1. MnBiSbS4, nanosheet: LAK (remark: doubtful) electron affinity χ 4.11 eV
2. SnPtTe4, nanosheet: SCAN electron affinity χ 4.84 eV
3. ReMoS4, nanosheet: DFT-PBEsol electron affinity χ 4.41 eV
4. WMoS4, sheet, +0.75% uniaxial strain along a shortest lattice vector: SCAN electron affinity χ 4.36 eV
5. GeBiSbTe4, nanosheet: DFT-PBE electron affinity χ 4.22 eV
6. PbSe (lead selenide), nanosheet: DFT-PBEsol electron affinity χ 3.27 eV
7. Mo3S4Te2, sheet, +1.6% uniaxial strain along a shortest lattice vector: DFT-PBEsol (remark: doubtful) electron affinity χ 3.50 eV
8. SnPtS2Se2, nanosheet, biaxial strain ε_∥ = +0.8%: DFT-PBE electron affinity χ 4.77 eV
9. As2SeS2, sheet: DFT-PBE electron affinity χ 3.73 eV
10. ordered Sn0.5Ge0.5Sb2Te4, nanosheet, uniaxially strained by +2% along a shortest lattice vector: rev-vdW-DF2 electron affinity χ 4.39 eV
11. W2S3Se, sheet, +2% biaxial strain in its plane: optB88-vdW (remark: doubtful) electron affinity χ 4.59 eV
12. WMoO6, sheet, +3% biaxial strain in its plane: DFT-r2SCAN (remark: doubtful) electron affinity χ 7.07 eV
13. InBr (indium(I) bromide), nanosheet: DFT (LDA) electron affinity χ 2.68 eV
14. In2GaAlSe6, sheet: DFT-PBE electron affinity χ 4.20 eV
15. ScGe2SbS5, nanosheet: DFT-PBEsol (remark: doubtful) electron affinity χ 4.47 eV
16. SnSSe, nanosheet: DFT-PBE electron affinity χ 5.34 eV
17. ZnAl2Se4 (zinc aluminum selenide), nanosheet: SCAN electron affinity χ 3.34 eV
18. SbInSe2Te, nanosheet: DFT-PBEsol (remark: doubtful) electron affinity χ 4.14 eV
19. GeS (germanium monosulfide), nanosheet, fixed GeSe cell: DFT-PBE electron affinity χ 3.53 eV
20. BiTeI, sheet, +1.5% biaxial strain in its plane: PBEsol+D3 (remark: doubtful) electron affinity χ 4.22 eV
21. PtSSe, nanosheet: DFT-HSE06 (remark: doubtful) electron affinity χ 4.00 eV
22. InOCl (indium oxychloride), nanosheet: DFT-PBE electron affinity χ 5.17 eV
23. HfSeTe, nanosheet, biaxial strain ε_∥ = +6%: DFT-HSE06 (remark: doubtful) electron affinity χ 4.37 eV
24. Hf2TiS3Se3, sheet: DFT-PBEsol electron affinity χ 5.32 eV
25. Sc2SeTe2, nanosheet, uniaxially strained in-plane by +1.2%, normal to a shortest lattice vector: DFT-HSE06 (remark: doubtful) electron affinity χ 4.39 eV
26. W2Te3S, sheet: DFT-PBEsol (remark: doubtful) electron affinity χ 3.89 eV
27. Sn4S3Se, sheet: HSE06@PBE (remark: doubtful) electron affinity χ 3.17 eV
28. WS2, sheet, on the lattice of WSe2: PBE0@PBE electron affinity χ 4.08 eV
29. ordered In0.5Ga0.5S0.25Se0.75, nanosheet, biaxial strain ε_∥ = +1.2%: DFT-r2SCAN (remark: doubtful) electron affinity χ 4.48 eV
30. WSeTe, sheet, +2.4% biaxial strain in its plane: r²SCAN+rVV10 electron affinity χ 4.03 eV
31. MnBr2 (manganese(II) bromide), nanosheet: DFT (LDA) (remark: not the ground state) electron affinity χ 4.89 eV
32. ordered Hf0.5Zr0.5S2, nanosheet, uniaxially strained in-plane by +3%, normal to a shortest lattice vector: optB88-vdW electron affinity χ 5.51 eV